Compound, Space group, Case, Functional, Remark, Result
Cu4AuIn, C2/m, -, vdW-DF-C09, -, cell volume per atom 14.1 Å3/atom
Hf2Ge, "I4/mcm, #140", +1.5% [001] uniaxial strain, DFT (r2SCAN), doubtful, density of states within about 0.2 eV of the Fermi energy 0.361 states/eV per atom
NbTiMoS6, "P3m1, #156", -, HSE06+D3(BJ), -, theoretical bandgap 0.00 eV
ScNb2O6, P21, +2% uniaxial strain along [100], DFT (PBEsol), -, density of states within about 0.4 eV of the Fermi energy 0.398 states/eV per atom; ΔE vs. the undeformed cell 2.079 meV atom⁻¹; uniaxial stress (tension positive) 3.043 GPa
InAl2P2As, P3m1, -, TPSS, -, electron band mass 0.38 m_e
Pb4Ge7C5, "Pm, #6", under 10 GPa, DFT (r2SCAN), -, maximum distance from C to its first-shell neighbors 1.995 Å; ΔV/V_0 -13.47 %
Mg3Cu2Zn2P4, "P-3m1, #164", -, PET-MAD-S 1.6 (machine-learned potential), -, heat of formation -0.47 eV per atom
Te2SeSO8, Cm, -, evGW0@r2SCAN, -, theoretical bandgap 4.78 eV
CaLaIn4, "F-43m, #216", -, DFT-LDA, -, cell volume per atom 25.5 Å3/atom
ordered SnSe1.5Te0.5, "P3m1, #156", -, LAK, doubtful: it includes the strain energy of another functional's geometry, heat of formation 0.04 eV per atom
V2MnSn5Si, "C2, #5", "biaxial ε_∥ = +3.6%, (001) plane", SCAN, -, magnetic moment per atom 0.69 μB/atom
K2Tl3, "I4/mmm, #139", -, AM05, doubtful: it includes the strain energy of another functional's geometry, heat of formation -0.05 eV per atom
MoSiC2, P-4m2, -, DFT (r2SCAN), -, density of states within about 0.2 eV of the Fermi energy 0.690 states/eV per atom; average band velocity magnitude at E_F 3.808 10⁵ m/s
Hf2ZrN2, R3m, -, LAK, doubtful: it includes the strain energy of another functional's geometry, heat of formation -1.55 eV per atom
Ni5AgCu4Sb2, "Cm, #8", -, SOGGA, doubtful: it includes the strain energy of another functional's geometry, heat of formation -0.04 eV per atom
C12H4I4O2S4, "P-1, #2", under 8 GPa, optPBE-vdW, -, lowest zone-center optical phonon frequency (negative if imaginary) 56.21 cm⁻¹